Simulation summary

compound; symmetry; case; functional; remark; quadrupole coupling eQVzz/h of ¹⁷O [MHz]; net spin on the atom (in its Voronoi cell) [electrons]
monoclinic HfO2; P21/c; Si on Hf's site next to a vacancy of O, charge +1, spin 1/2, on the O site with 3 Hf at a mean 2.08 Å, about C1 symmetry, nucleus: O with 1 Si at 1.72 Å and 3 Hf at 2.23 to 2.58 Å, 3.86 Å from the atom with the most spin; r²SCAN on HSE06 geometries; this charge is never the stable one; -3.88; 0.070
alpha-quartz SiO2; P3221; Ge on Si's site next to interstitial F, charge 0, spin 1/2, about C1 symmetry, nucleus: O with 1 Si at 1.67 Å and 1 Ge at 1.97 Å, with the most spin; r²SCAN on HSE06 geometries; HSE06, which gave the structure, may spread the hole too far; -9.84; 0.679